DFT results

* baddeleyite (O₂Zr), N interstitial, net spin 0 μB at charge +5 and 1 μB at charge +4, in a metastable form at charge +5: HISS (remark: a lower electronic state was found; one charge is never the lowest (negative U); an unsure charge correction; such values missed their lab check) vertical emission energy if radiative (electron capture at charge +5) 3.76 eV
* beta-N₄Si₃, defect pair of a Ti dopant on a Si site and a C dopant on a Si site, net spin 1 μB at charge -1 and 0 μB at charge -2, in a metastable form at charge -1: r²SCAN (remark: the spin is unsure; such energies were too low in their lab check) vertical emission energy if radiative (electron capture at charge -1) 0.85 eV, vertical photoionization energy (electron release from charge -2) 3.49 eV, vertical emission energy if radiative (hole capture at charge -2) 1.49 eV, vertical photoionization energy (hole release from charge -1) 4.13 eV
* 4H-CSi, defect pair of a Si-site vacancy and a B dopant on a C site, on the hexagonal site of Si and the quasi-cubic site of C, net spin 0 μB at charge +3 and 1 μB at charge +2: HSE (remark: it has rearranged away from the named sites; the spin is unsure; may be a broken-symmetry spin state; one charge is never the lowest (negative U); such energies were too low in their lab check) vertical emission energy if radiative (electron capture at charge +3) 2.16 eV, vertical photoionization energy (electron release from charge +2) 2.85 eV, vertical emission energy if radiative (hole capture at charge +2) 0.29 eV, vertical photoionization energy (hole release from charge +3) 0.98 eV
* diamond cubic Si (Fd-3m), Au on Si's site next to Bi on Si's site, net spin 0 μB at charge 0 and 1 μB at charge -1: r²SCAN (remark: the spin is unsure; such energies were too low in their lab check) vertical emission energy if radiative (electron capture at charge 0) 0.16 eV, vertical photoionization energy (electron release from charge -1) 0.33 eV, vertical emission energy if radiative (hole capture at charge -1) 0.45 eV, vertical photoionization energy (hole release from charge 0) 0.61 eV
* β-Ga₂O₃ (C2/m), defect pair of a H interstitial and a Li dopant on a Ga site, on the Ga site with 4 O neighbours at a mean 1.84 Å, net spin 1 μB at charge 0 and 0 μB at charge -1: HSE (remark: such energies were too low in their lab check) vertical emission energy if radiative (electron capture at charge 0) 1.50 eV, vertical photoionization energy (electron release from charge -1) 3.91 eV
* cubic BAs (F-43m), Cr on B's site, net spin 2 μB at charge +1 and 3 μB at charge 0: HSE (remark: may be a broken-symmetry spin state; such energies were too low in their lab check) vertical emission energy if radiative (electron capture at charge +1) 1.33 eV, vertical photoionization energy (electron release from charge 0) 1.72 eV, vertical emission energy if radiative (hole capture at charge 0) 0.10 eV, vertical photoionization energy (hole release from charge +1) 0.49 eV
* HfZrO4 (Pc), N on O's site, on the O site with 2 Hf + 2 Zr neighbours at a mean 2.19 Å, net spin 1 μB at charge +4 and 0 μB at charge +3: HISS (remark: it has rearranged away from the named sites; one charge is never the lowest (negative U); the host also self-traps holes; such values missed their lab check) vertical emission energy if radiative (hole capture at charge +3) 0.12 eV, vertical photoionization energy (hole release from charge +4) 3.26 eV
* MgO (Fm-3m), Ni on Mg's site, net spin 0 μB at charge +2 and 1 μB at charge +1: HISS (remark: a lower electronic state was found; such values missed their lab check) vertical emission energy if radiative (electron capture at charge +2) 5.42 eV, vertical photoionization energy (hole release from charge +2) 2.39 eV
* low quartz (O₂Si), defect pair of an O-site vacancy and an Al dopant on a Si site, net spin 0 μB at charge +1 and 1 μB at charge 0, in a metastable form at charge +1: HISS (remark: it has rearranged away from the named sites; one charge is never the lowest (negative U); such values missed their lab check) vertical emission energy if radiative (electron capture at charge +1) 1.40 eV, vertical photoionization energy (electron release from charge 0) 7.73 eV, vertical emission energy if radiative (hole capture at charge 0) 1.25 eV, vertical photoionization energy (hole release from charge +1) 7.58 eV
* α-Al2O3 (R-3c), interstitial W, net spin 0 μB at charge +6 and 1 μB at charge +5, in a metastable form at charge +5: HISS (remark: the same atoms are lower as another defect; one charge is never the lowest (negative U); an unsure charge correction; such values missed their lab check) vertical emission energy if radiative (electron capture at charge +6) 7.55 eV, vertical photoionization energy (hole release from charge +6) 1.90 eV
* wurtzite AlN (P6₃mc), defect pair of a H interstitial and a Sc dopant on an Al site, net spin 0 μB at charge +1 and 1 μB at charge 0, in a metastable form at charge +1: r²SCAN (remark: one charge is never the lowest (negative U); such energies were too low in their lab check) vertical emission energy if radiative (electron capture at charge +1) 0.26 eV, vertical photoionization energy (hole release from charge +1) 4.65 eV
* rutile O₂Ti, Re dopant on a Ti site, net spin 0 μB at charge +3 and 1 μB at charge +2: HISS (remark: depends on the cell's size; the host also self-traps holes; such values missed their lab check) vertical emission energy if radiative (hole capture at charge +2) 0.98 eV, vertical photoionization energy (hole release from charge +3) 3.16 eV
* monoclinic HfO2 (P21/c), Ti on Hf's site next to interstitial N, net spin 1 μB at charge -2 and 0 μB at charge -3, in a metastable form at charge -2: HSE (remark: one charge is never the lowest (negative U); the same atoms are lower as another defect; such energies were too low in their lab check) vertical emission energy if radiative (electron capture at charge -2) 1.24 eV, vertical photoionization energy (electron release from charge -3) 4.70 eV
* diamond (C), Sc at a substitutional site, net spin 0 μB at charge +1 and 1 μB at charge 0: DD-r²SCAN (remark: the spin is unsure; may be a broken-symmetry spin state; such values missed their lab check) vertical emission energy if radiative (electron capture at charge +1) 4.48 eV, vertical photoionization energy (electron release from charge 0) 4.74 eV, vertical emission energy if radiative (hole capture at charge 0) 0.85 eV, vertical photoionization energy (hole release from charge +1) 1.11 eV
* cubic Y2O3 (Ia-3), vacancy of Y, on the Y site with 6 O neighbours at a mean 2.28 Å, net spin 3 μB at charge +2 and 2 μB at charge +1: r²SCAN (remark: the spin is unsure; one charge would lose its carrier to a band; such energies were too low in their lab check) vertical emission energy if radiative (electron capture at charge +2) 4.04 eV
* wurtzite OZn (P6₃mc), native O interstitial, net spin 1 μB at charge +1 and 0 μB at charge 0: HISS (remark: such values missed their lab check) vertical emission energy if radiative (electron capture at charge +1) 0.96 eV, vertical photoionization energy (hole release from charge +1) 2.51 eV